Calculated properties

With HSE06-D3(BJ)//r²SCAN+rVV10, we obtain for the reaction O-H* + MoCl5 → O-MoCl4* + HCl at a full inhibitor layer of phenol (bound by phenol + OH* → C6H5O* + H2O; 3.6 per nm²) on amorphous Al2O3 surface bearing 7.2 OH groups per nm² (1.11 nm² of surface per supercell) (remark: not checked against measurements; from a constrained structure, not a true saddle; its electronic state is in doubt; one patch of a glass that a learned potential made; the slab has a lower form) a transition-state energy (relative to the separated reactants) of 1.74 eV, an activation barrier (from the adsorbed state) of 2.51 eV and a shift of the transition-state energy by the inhibitor (inhibited less uninhibited surface, each at its best site) of 3.19 eV. Calculations on a substitutional N impurity at the O site in t-hafnium oxide with r²SCAN with HSE06 band edges (remark: a further charge may be stable; this method missed its lab check) yield a highest stable charge of 5 e and a lowest stable charge of -1 e. Calculations on wurtzite GaN co-doped with Ca (8.33% of cation sites) and Hf (8.33% of cation sites) (zero pressure, one Ga40Ca4Hf4N48 SQS) with DFT-LDA (remark: not checked against measurements) yield a static permittivity perpendicular to c (at fixed strain) of 10.55 and a static permittivity along c (at fixed strain) of 12.56. With binary-encounter-Bethe (BEB) theory on Hartree-Fock orbitals with an ωB97M-V threshold, we obtain for gaseous Y(SH)2 (name: bis(sulfanyl)yttrium) (remark: not checked against measurements; Hartree-Fock's electronic state may differ from DFT's) a peak total electron-impact ionization cross section of 13.4 Å² and an electron energy at the peak of the ionization cross section of 56 eV.